Q: What does r²SCAN give for Al (aluminium) (space group Fm-3m) ([100] tensile test under a steady hydrostatic tensile preload of 2 GPa, otherwise free to deform, stress and strain zeroed after preloading) (remark: past the first instability in r2SCAN)?
A: The shortest Al-Al distance (among the unstrained crystal's neighbours, at the highest stress) is 2.73 Å and the longest Al-Al distance (among the unstrained crystal's neighbours, at the highest stress) is 3.25 Å.